Computed values

With LDA, we obtain for Hg substituting for Al (next to 4 As) in Ga2Al4N3As3 [P3m1] (1 in 12) (remark: doubtful: it includes the strain energy of another functional's geometry) a ΔE_sub of 1.46 eV.
With HSE06, we obtain for a neutral vacant Au site in ordered Rb₀.₅K₁.₅AuSb [Pm] (32-site supercell) a theoretical largest gap near EF of 1.007 eV and a theoretical energy gap between occupied and unoccupied states of 0.000 eV.